Computed values

ordered Na₂Si₀.₅Ge₀.₅O₃ (space group Cm, no. 8) / GW (G₀W₀@PBE) / calculated bandgap energy 6.1 eV
Sn2Ge2TeSe3 (space group Cm) / HSE06 / calculated bandgap energy 0.3 eV
YScN₂ (space group C2/m, no. 12) / HSEsol (remark: doubtful: the step to a band edge, which was taken from another method's bands, may not hold here) / calculated bandgap energy 0.9 eV
ordered Hf₀.₅Zr₀.₅, thin film exposing the (112̄0) face, roughly 8 Å in thickness, outermost Hf sites occupied by Al / r2SCAN / calculated bandgap energy 0.0 eV
Cd₃MgZn₂O₆ (space group P31m, no. 157) / HSE06@PBE / calculated bandgap energy 1.8 eV
CuAu-ordered GaSb₀.₅As₀.₅ (space group P4̄m2, no. 115) / HSE06 / calculated bandgap energy 0.5 eV [experiment: GaSb0.5As0.5 (alloy, F-43m): band gap 0.81 eV]
rubidium nickel chloride (space group P6₃/mmc, no. 194) / LDA (remark: not the ground state) / calculated bandgap energy 0.6 eV
Sn3SeTe2 (space group P-3m1) / HSE06 / calculated bandgap energy 0.0 eV